We ran r²SCAN on the Co2Ni (110) surface (I4/mmm) (6.9 Å film) and found that its work function is 4.53 eV.

We ran PBEsol on the lanthanum ytterbium oxide perovskite (100) surface (9.0 Å film) and found that its work function is 4.75 eV.

We ran r2SCAN+rVV10 on the VCo2NiSi5 (11-20) surface (P3m1) (5.6 Å film) (remark: doubtful: the cells may differ in a second way, such as a distortion that only some of them made, so their differences needn't come from the stated change) and found that its work function is 4.90 eV.

We ran r²SCAN on the NbGeAs (100) surface (P4/nmm) (10.7 Å film) and found that its work function is 4.45 eV.

When the Y6In2C (111) surface (Fm-3m) (5.6 Å film) is calculated with r2SCAN+D3(BJ)-ATM+SOC, the work function is 3.69 eV.

When the ScIrGa (10-10) surface (P-62m) (18.2 Å film) is calculated with vdW-DF-C09, the work function is 3.21 eV.

When the NiSn (10-11) surface (P6/mmm) (8.3 Å film) is calculated with r2SCAN+rVV10, the work function is 4.76 eV.

When the Mg4Pd5Au (110) surface (P4/mmm) (9.1 Å film) is calculated with HSE03, the work function is 4.14 eV.